Mo0.5W0.5Te2 on MoTe2
functional: r²SCAN+rVV10 with HSE06 band edges
conduction band lineup (Mo0.5W0.5Te2 measured from MoTe2): 0.104 eV

2D heterostructure In2Se3-oct/MoTe2
functional: r²SCAN+rVV10 with HSE06 band edges
remark: unreliable, as it has next to no gap
conduction band lineup (In2Se3-oct measured from MoTe2): -1.15 eV

GaTe on HfS2
functional: r²SCAN+rVV10 with HSE06 band edges
conduction band lineup (GaTe measured from HfS2): 1.29 eV

2D heterostructure CaI2/GeI2
functional: r²SCAN+rVV10 with HSE06 band edges
conduction band lineup (CaI2 measured from GeI2): 1.16 eV